Computed values

| compound | symmetry | system | functional | calculated band gap [eV] |
|---|---|---|---|---|
| Pd2ScY (110) surface | P4/mmm | 9.5 Å film | DFT (PBEsol) | 0.00 |
| V3W3Mo2 | Immm | (010) surface, 6.5 Å film | HSE06 hybrid DFT | 0.00 |